Calculated properties

PdCuSn (space group P4/nmm) was studied in LAK, where its calculated electronic band gap equals 0.00 eV. The (110) surface of Ta2NbRu2Cu (space group P4mm) (8.5 Å film) was studied in HSE12s, where its calculated electronic band gap equals 0.00 eV.